DFT results

Crystal; Case; Functional; Remark; Quadrupole coupling C_Q of ¹⁷O [MHz]; Field-gradient asymmetry η
glassy InGaZnO4; "O atom (bonded to 1 In, 1 Ga and 1 Zn; 2.75 Å from the defect) at an O vacancy holding one H (charge +1; as H on metal; the missing O was bonded to 3 In and 1 Zn; nearest metals Zn at 1.9 Å, In at 2.0 Å, In at 2.4 Å, In at 2.4 Å and Ga at 3.5 Å)"; r²SCAN; "such values missed their lab check; a learned potential made the glass"; 4.31; 0.61